Compound  Symmetry  Case  Theory  Remark  Result
K3Na9Bi4  Pm-3m  -  a learned potential, Reuss's bound at 300 K, on a structure that the potential relaxed and DFT didn't  -  Reuss bulk modulus at 300 K from a machine-learning interatomic potential 16.7 GPa
IrGaSi  Aea2, #41  -  r²SCAN  -  B0 176 GPa
MgCdSb4  F222  temperature: 900, bands: hse06, carriers: electrons, doping: 19  perturbation theory (r²SCAN)  -  high-frequency dielectric constant ε∞ used in the AMSET calculation 15.6
Zn6Mn5Ge3N14  R3, #146  -  r²SCAN  -  volume per atom 11.4 Å³ per atom
Li2PdAg2  R-3m, #166  -  r²SCAN  -  r2SCAN resistivity of a square wire of width 8 nm at 300 K 7.0 micro-ohm cm
CuHg2AlTe4  Pmn2_1, #31  -  derived from AMSET without the carriers' screening of phonons (r²SCAN's bands fitted to HSE06's, with spin-orbit coupling), and from the phonons' Boltzmann equation (r²SCAN+rVV10)  -  p-type zT_max at 600 K with κ_lat extrapolated from 300 K 0.73
CrFeB4  Pmmn, #59  -  r²SCAN  -  B0 271 GPa
ordered Hg0.25Cd0.5Zn0.25Sb  Pc, #7  -  HSE  -  volume per atom 28.1 Å³ per atom
Nb15Si4N21  P-6m2, #187  gap: HSE06, wavelength: 248, period: 100, width: 30, height: 150  r²SCAN, with independent particles  -  refractive index n of the film at 248 nm 2.71
InGa3As4  I-42m  -  DD-r²SCANH with spin-orbit coupling  -  offset of the lowest direct gap above the band gap computed with DD-r²SCANH 0.00 eV
Rb2MgGeTe4  C2, #5  -  DD-r²SCANH with spin-orbit coupling  -  offset of the lowest direct gap above the band gap computed with DD-r²SCANH 0.28 eV
Lu2Sc2SiBiTe2  R-3m, #166  (01-15) facet  r²SCAN  -  E_surf 0.76 J m-2
Sc8Hf3TaN12  C2, #5  -  r²SCAN  -  B0 240 GPa
Pd3Pt5Se8  P2/m, #10  temperature: 300, grain: 50  r²SCAN  without scattering by electrons  κL along the highest-κ direction at 300 K (r2SCAN, BTE) 13.20 W/(m K); mean κ_lat at 300 K with no phonon–isotope scattering (r2SCAN phonon BTE) 12.84 W/(m K); r2SCAN-BTE κl ∥ a at 300 K 12.61 W/(m K); b-axis lattice thermal conductivity at 300 K from the Boltzmann transport equation with r2SCAN 12.28 W/(m K); lattice thermal conductivity κL in the c direction at 300 K from the phonon BTE with the r2SCAN functional 12.96 W/(m K)
Pb4La4Ti7O24  P3, #143  (10-10) facet  r²SCAN  -  E_surf 1.08 J m-2
Ca2CdAs2  Cmc21  carriers: electrons, per-atom: 0.05  r²SCAN  -  Tc at 0.05 e/atom electron doping (r2SCAN) 2.8 K; Tc (anisotropic, r2SCAN, 0.05 e⁻/atom doping) 3.4 K; EPC constant λ at an n-type doping level of 0.05 electrons/atom (r2SCAN) 0.61; logarithmic moment ω_log of the r2SCAN Eliashberg spectral function at a doping level of 0.05 e⁻/atom 11.1 meV
NaCaMgSbTe  P3m1, #156  -  r²SCAN  -  volume per atom 29.8 Å³ per atom
HfW2Be2C4  R-3m, #166  spin polarization neglected  HSE  -  formation energy from the elements -0.37 eV/atom
CsInTe2  I-42d, #122  -  r²SCAN+rVV10  -  magnetic moment per atom 0.00 Bohr magnetons per atom
HfTi3N5  Cmcm, #63  -  GGA-PBEsol  -  volume per atom 10.0 Å³ per atom
hafnium selenite  P-3, #147  -  r²SCAN+D4  -  magnetic moment per atom 0.00 Bohr magnetons per atom
Ta5Nb2  P6/mmm, #191  (20-21) facet  r²SCAN  -  work function Φ 4.07 eV
ordered Hg0.5Zn0.5Se  Pna2_1, #33  -  r²SCAN+rVV10  -  κL along the highest-κ direction at 300 K (r2SCAN, BTE) 0.78 W/(m K)
Tb3PS2  Immm, #71  -  GGA-PBEsol  4f moments left out  magnetic moment per atom 0.00 Bohr magnetons per atom